Computed values

Crystal & System & Method & Remark & Infrared intensity per cell for polarization perpendicular to the surface [km/mol] \\
\hline
hydroxylated α-cristobalite SiO$_{2}$(101) (single silanols, 4.9 OH/nm²) & band of the Si-O stretch of OH bonded to Si (mixed with the bend of OH bonded to Si; motion of the slab's own bonds; 5 modes per cell) at the reacting site before the step O-H* + BCl3 → O-BCl2* + HCl, cell area 1.6 nm² & rev-vdW-DF2 & not checked against measurements & 320 \\